Task: estimate the ωB97M-V//r2SCAN+rVV10 with a CCSD(T) cluster correction result for the reaction CH3(g) + H* → CH4(g) (abstraction by a radical) at a surface C atom on H-covered diamond(111) (0.88 nm² cell) (remark: not checked against measurements).
Answer: adsorption energy before reaction (negative if bound) -0.13 eV, reaction energy (from the separated reactants to the separated products) -0.15 eV, reaction energy (from the separated reactants to the adsorbed products, before desorption) -0.32 eV and desorption energy of the gaseous product 0.17 eV

Task: estimate the r2SCAN meta-GGA result for h-BN-like bulk Al₀.₇₅Sc₀.₂₅N (layers kept flat) with 8.33% cation-site Zn and 8.33% anion-site O substitution (stress-free, Al₃₂Sc₁₂Zn₄N₄₄O₄ SQS supercell, one configuration) (remark: not checked against measurements).
Answer: lattice constant a 3.403 Å and lattice constant c 4.298 Å

Task: estimate the r2SCAN+rVV10 result for the band of the umbrella of CH3 bonded to Si (one mode per cell) at the reacting site after the step O-H* + SiMe2(NMe2)2 → O-SiMe(NMe2)2* + CH4 on amorphous SiO2 with 4.1 OH per nm² (1.5 nm² cell) (remark: such values missed their lab check in r2SCAN+rVV10; one small patch, and a learned potential made the glass; the product may have lower forms).
Answer: harmonic wavenumber 1277 cm-1 and harmonic wavenumber with D in place of H 1016 cm-1

Task: estimate the HSE06 hybrid DFT result for O vacancy near the amorphous SiO₂/amorphous InGaZnO₄ interface (model 2) (0.5 Å into the amorphous SiO2 from interface 2, total charge +2, reaction: H in the O vacancy + H on a nearby anion → the vacancy + H2) (remark: one path at one site in one model; the reactants have a lower arrangement; not checked against measurements).
Answer: forward barrier 0.28 eV and reaction energy (final less initial state) -0.30 eV

Q: What does HSE06 ΔSCF on r2SCAN geometries give for a metal with a share of the trapped electrons at an O vacancy holding one H (charge -1; with two electrons trapped on metals) in amorphous Ga-Zn mixed oxide with a molar Ga-to-Zn ratio of 1:5 (remark: not checked against measurements; a learned potential made the glass; without the cell's charged background, about 0.2 eV higher per unit of positive charge; some sites may ionize in a larger cell; most sites are probably less stable than at charge +1)?
A: The core-level Zn 2p binding-energy shift (relative to its element's mean in the defect-free film, mean over 9 sites where that is Zn) is -0.11 eV, the core-level Zn 2p binding-energy shift (relative to its element's mean in the defect-free film, lowest of 9 sites where that is Zn) is -0.70 eV and the core-level Zn 2p binding-energy shift (relative to its element's mean in the defect-free film, highest of 9 sites where that is Zn) is 0.54 eV.

Task: estimate the r2SCAN meta-GGA result for O-vacancy defect in a-In-Ga-Zn-O of metal composition In:Ga:Zn = 1:3:2 (atomic) (avg. over sites) (remark: a learned potential made the glass; not checked against measurements; the RPA puts such levels lower in energy).
Answer: transition level below conduction band (+2/0) 0.04 eV, transition level below conduction band (+2/0, after any downhill hop at each charge) -0.08 eV and transition level below conduction band (+2/0, with both charges kept at one site) 0.12 eV

Q: What does B2GP-PLYP-D3(BJ)//ωB97X-D3(BJ) give for the gas-phase dissociative electron attachment e⁻ + Ru(allyl)I(CO)3 → RuI(CO)3⁻ + allyl (remark: not checked against measurements)?
A: The thermochemical threshold energy at 0 K is -0.41 eV.

Task: estimate the r2SCAN+rVV10 with HSE06 band edges result for a P_{As} center in monoclinic arsenic(III) selenide in P2₁/c, monoclinic (Wyckoff 4e, CN = 3 (Se), ⟨d⟩ = 2.42 Å, μ = μ(pure element) for each species) (remark: not checked against measurements).
Answer: formation energy with Fermi level in mid gap 0.18 eV and most stable charge with Fermi level in mid gap 0.00 e

Q: What does rev-vdW-DF2 give for the reaction Rh(C2H5)F3* → RhF3* + C2H5* on Al/Rh-terminated RhAl(110) (remark: this method puts whole depositions too far uphill)?
A: The reaction energy (each species adsorbed separately) is 1.19 eV.

Q: What does PBEsol on r2SCAN+rVV10 geometries give for a vacuum-separated HfO₂ (011) slab containing 8 cation planes and constructed from the antipolar orthorhombic structure (space group Pbca) (reference cell for hkl: 10.0 × 5.2 × 5.0 Å, adsorbate loading per face: 3 H₂O per 72 Å²) (remark: not checked against measurements)?
A: The energy relative to the bulk monoclinic (P21/c) phase and free H2O at 0 K is 184.6 meV per cation and the energy of the crystal that it was cut from relative to the bulk monoclinic (P21/c) phase is 42.3 meV per cation.

Task: estimate the r2SCAN meta-GGA result for an O atom (bonded to 1 In and 2 Ga; 3.63 Å from the defect) at an O vacancy holding two H (charge +2; as one H on metal and a hydroxyl; the missing O was bonded to 2 In and 2 Zn; nearest metals In at 1.9 Å, In at 2.1 Å, Zn at 2.4 Å, Zn at 3.1 Å and Ga at 3.6 Å) in amorphous InGaZnO4 of low density (5.53 g/cm³) (remark: not checked against measurements; a learned potential made the glass; without the cell's charged background, about 0.2 eV higher per unit of positive charge; with the core hole its sign may differ).
Answer: initial-state O 1s binding-energy shift (relative to its element's mean in the defect-free film) -0.29 eV and initial-state O 1s binding-energy shift (relative to the same atom without the defect) 0.05 eV

Q: What does transition-state theory on ωB97M-V//r2SCAN+rVV10 give for the reaction InMe3 → InC2H6* + CH3* (InMe3 = trimethylindium) on a-Al₂O₃ with an OH site density of 7.2 sites/nm² (surface cell area 1.11 nm², p = 10 Pa) (remark: r2SCAN+rVV10 missed its lab check on sticking probabilities; includes a surface proton's move; one patch of a glass that a learned potential made; the product can fall back, so it assumes a further step that takes 1 s; the slab has a lower form)?
A: The log10 of the net rate per site in s⁻¹, ignoring competing reactions (150 °C) is 0.5, the log10 of the net rate per site in s⁻¹, ignoring competing reactions (250 °C) is -1.8, the log10 of the net rate per site in s⁻¹, ignoring competing reactions (350 °C) is -4.0 and the log10 of the net rate per site in s⁻¹, ignoring competing reactions (450 °C) is -5.5.

Task: estimate the rev-vdW-DF2 result for CH₂CCCHCHC on the (211) surface of rhodium.
Answer: shortest bond from adsorbate C to surface Rh 1.94 Å and longest C-C bond length within the adsorbate 1.45 Å

Task: estimate the harmonic transition-state theory on optB88-vdW//rev-vdW-DF2 result for the MoSi₂(101̄1) surface reaction Mo(OH)Cl₄* → MoOCl₄* + H* (hexagonal crystal structure, Si-terminated slab) (remark: the same calculation in rev-vdW-DF2 missed its lab check on barriers; the surface itself rearranges).
Answer: log10 of the forward rate constant in s⁻¹ (200 °C) 4.8, log10 of the forward rate constant in s⁻¹ (300 °C) 6.3, log10 of the forward rate constant in s⁻¹ (400 °C) 7.3 and log10 of the backward rate constant in s⁻¹ (300 °C, per site at unit coverages) 1.1

Q: What does r2SCAN+rVV10 give for the band of the antisymmetric Al-N stretch of NH bonded to three Al (mixed with the skeletal bend at NH bonded to three Al; one mode per cell) at the reacting site after the step N-H* + HfCl4 → N-HfCl3* + HCl on AlN(10-10), with one NH2 on each top Al and one H on each top N (0.9 nm² cell) (remark: the product may have lower forms)?
A: The mean length of the stretching bonds is 1.876 Å.

Task: estimate the ωB97M-V/SMD//B3LYP-D4 result for the intermediate in the aqueous cleavage of the Si-Si bond of Si(SiH3)(OH)2-SiH3 (a cluster model of silicon) by HF (3 further explicit waters, etchant at 1 mol/L, associative path; at this point: adduct).
Answer: Si-Si Wiberg bond order (bond to the leaving group) 0.91, intrinsic atomic orbital charge on the central Si 1.14 e, intrinsic atomic orbital charge on the leaving Si 0.31 e and Si-F Wiberg bond order (new bond) 0.41